First-principles data

With Vashishta (force field), we obtain for alpha-quartz silica (biaxially strained by -2% in the (0001) plane) a strain-induced change in total energy of 2.432 meV per atom and a mean in-plane stress (negative in compression) of -1.589 GPa.